Computed values

| Formula | Symmetry | Theory | Result |
|---|---|---|---|
| tetragonal Ru₂HfSi₂ | I4/mmm | revTPSS | density of states N(E) averaged over approximately EF ± 0.2 eV 0.337 states/eV per atom |
| ScCu3 | Fm-3m | WC | density of states N(E) averaged over approximately EF ± 0.2 eV 0.644 states/eV per atom; mean carrier speed at the Fermi energy 5.161 10⁵ m/s |